Simulation summary

According to DFT-PBEsol, Cu at the Ni position (Cu_Ni) (site 1 of 3) in CoNi3Si4 [Pm, monoclinic] (1-in-12 replacement) has a N(E) within ~0.4 eV of EF of 0.287 states/eV per atom.
According to PBE+D3(BJ), Te at the Br position (Te_Br) in RuIrBr6 [P-31m, trigonal] (1-in-18 replacement) has a N(E) within ~0.4 eV of EF of 0.470 states/eV per atom.